Task: estimate the PBEsol result for SrCaFeH6 (F-43m).
Answer: G_Hill 38.34 GPa, VRH Young's modulus 94.42 GPa, second-order elastic constant C11 124.4 GPa, second-order elastic constant C12 25.66 GPa and second-order elastic constant C44 32.34 GPa

Task: estimate the SevenNet-0 (machine-learned potential) result for Cs2NaP (P6_3/mmc) (in the Rb2NaP lattice).
Answer: G_Hill 6.32 GPa, VRH Young's modulus 17.26 GPa, second-order elastic constant C11 27.84 GPa, second-order elastic constant C12 19.74 GPa, second-order elastic constant C13 18.26 GPa and second-order elastic constant C33 25.25 GPa

Q: What does BEEF-vdW give for BiInCl6 (R-3)?
A: The G_Hill is 14.23 GPa, the VRH Young's modulus is 35.45 GPa, the second-order elastic constant C11 is 38.92 GPa, the second-order elastic constant C12 is 9.17 GPa and the second-order elastic constant C13 is 17.91 GPa.

Q: What does MACE-MPA-0 (machine-learned potential) give for LaHfPO6 (P312)?
A: The G_Hill is 58.17 GPa, the VRH Young's modulus is 153.1 GPa, the second-order elastic constant C11 is 240.6 GPa, the second-order elastic constant C12 is 118.2 GPa, the second-order elastic constant C13 is 84.21 GPa and the second-order elastic constant C33 is 202.5 GPa.

Task: estimate the PET-OMat-S (machine-learned potential) result for Cu2InGaTe4 (I-42m).
Answer: G_Hill 20.19 GPa, VRH Young's modulus 52.74 GPa, second-order elastic constant C11 62.92 GPa, second-order elastic constant C12 37.03 GPa, second-order elastic constant C13 37.26 GPa and second-order elastic constant C33 59.63 GPa

Q: What does PET-MAD-S 1.6+D3(BJ) (machine-learned potential) give for GaSbO4 (P1)?
A: The G_Hill is 45.76 GPa, the VRH Young's modulus is 124.7 GPa, the Hill-averaged Poisson ratio is 0.362, the longitudinal acoustic velocity (polycrystalline average) is 6.103 km/s, the aggregate shear-wave velocity VS is 2.837 km/s and the elastic Debye temperature θD is 410.6 K.

Q: What does EAM (force field) give for TaMoCo10 (R-3)?
A: The G_Hill is 47.94 GPa, the VRH Young's modulus is 131.8 GPa, the second-order elastic constant C11 is 245.9 GPa, the second-order elastic constant C12 is 166.9 GPa, the second-order elastic constant C13 is 114.5 GPa and the second-order elastic constant C33 is 298.5 GPa.

Q: What does PET-OMat-S (machine-learned potential) give for NbV3CN3 (P3m1)?
A: The G_Hill is 196.0 GPa, the VRH Young's modulus is 485.4 GPa, the second-order elastic constant C11 is 537.6 GPa, the second-order elastic constant C12 is 138.8 GPa, the second-order elastic constant C13 is 193.9 GPa and the second-order elastic constant C33 is 683.5 GPa.